PBEsol gives tetragonal AlTaTe (P4/nmm, #129) a volume of 19.3 Å³ per atom.
r2SCAN predicts that monoclinic FO2V (Cc, #9) has a volume of 12.2 Å³ per atom.
r2SCAN predicts that trigonal CeLaO6Ta (P321, #150) has a volume of 14.2 Å³ per atom.
r2SCAN gives Sr2CdZn3O6 (P1) a volume of 15.0 Å³ per atom.